According to PBEsol (partly with r²SCAN force constants) + T-matrix and Boltzmann transport, a Nb(Si) center in β-silicon nitride (defects of charge +1 at 1×10²⁰ cm⁻³, no scattering by free electrons or holes, mean over crystal directions) (remark: the same calculation in r2SCAN missed its lab check on dopants that give free carriers; may not be converged in the phonon mesh; this method makes the pure crystal's conductivity far too high) has a lattice thermal conductivity at 300 K (with only the defect's mass change) of 85.8 W/(m K). At the PBEsol (partly with r²SCAN force constants) + T-matrix and Boltzmann transport level, a Ga(Si) center in diamond cubic silicon (defects of charge -1 at 1 × 10²⁰ cm⁻³, no scattering by free electrons or holes) (remark: the same calculation in r2SCAN missed its lab check on dopants that give free carriers) shows a lattice thermal conductivity at 300 K (with only the defect's mass change) of 89.5 W/(m K) and a lattice thermal conductivity at 300 K (with only the defect's force-constant change) of 118 W/(m K).